Simulation summary

Compound, Symmetry, Case, Functional, Remark, Result
CH3* dissociation to CH2* + H* at the (100) surface of iridium, -, -, rev-vdW-DF2, not checked against measurements, ΔE of reaction with adsorbates at infinite separation -0.41 eV
monoclinic Ga2O3, -, "Ag_Ga defect, charge -2, on the Ga site with 6 O at 1.94 to 2.07 Å, atom: Ga with 6 O at 1.87 to 2.10 Å, 3.1 Å from the defect", r2SCAN ΔSCF, "such values missed their lab check, which had only other elements", Ga 2p BE shift referenced to the same crystallographic site in the pristine host -0.93 eV; ΔEB(Ga 2p) relative to the perfect-crystal Ga site average -0.98 eV; initial-state contribution to the Ga 2p core-level shift relative to the same site in the perfect crystal -0.91 eV; ΔEB(Ga 2p) due to final-state effects (vs. the same site in the pristine host) -0.02 eV
monoclinic ZrO2, No. 14, "nearest-neighbor Hf_Zr–Nb_Zr pair, charge -1, spin 1, about C1 symmetry, nucleus: O with 2 Zr at 2.01 to 2.09 Å and 1 Nb at 2.14 Å, 2.14 Å from the atom with the most spin", r2SCAN on HSE06 geometries, in a test radical the isotropic part was over 25% off the all-electron value, ¹⁷O hyperfine coupling (Axx + Ayy + Azz)/3 -0.42 MHz; ¹⁷O anisotropic HFCC A_aniso (A∥ = A_iso + 2A_aniso) -1.18 MHz
rutile TiO2, P42/mnm, "Ir on Ti's site, charge +1, spin 1, about D2h symmetry, nucleus: O with 3 Ti at 1.94 to 1.98 Å, 4.57 Å from the atom with the most spin, mean of 8 alike", PBEsol on HSE06 geometries, "the sign means little, as η is near 1", nuclear quadrupole coupling constant of ¹⁷O 0.86 MHz